DFT results

At the transition-state theory on r²SCAN+rVV10 (no better than guessing on published processes) level, the initial uptake of bis(tert-butylimido)bis(dimethylamido)molybdenum after the inhibitor 3-hexyne (100 Pa; a layer with a one-molecule gap in each cell wherever it stays) on bare W(110) versus amorphous Si3N4 with 4.3 NH2 and 4.3 NH per nm² (precursor at 10 Pa) (remark: this method missed its lab check on sticking probabilities; first steps on ideal surfaces, not a film's selectivity; one patch of a glass that a learned potential made; the limits are for a further step that takes 1 s or no time; the slab has a lower form; this approach missed its lab check on selectivity; uptake on W(110) is rough) shows a lower bound on the orders of magnitude by which uptake is faster on W(110) than on Si3N4 at 150 °C of -55.3, a lower bound on the orders of magnitude by which uptake is faster on W(110) than on Si3N4 at 250 °C of -45.0, a lower bound on the orders of magnitude by which uptake is faster on W(110) than on Si3N4 at 350 °C of -38.0, an upper bound on log10 of the uptake-rate ratio, W(110) to Si3N4, at 150 °C of -42.8, an upper bound on log10 of the uptake-rate ratio, W(110) to Si3N4, at 250 °C of -34.9 and an upper bound on log10 of the uptake-rate ratio, W(110) to Si3N4, at 350 °C of -29.5.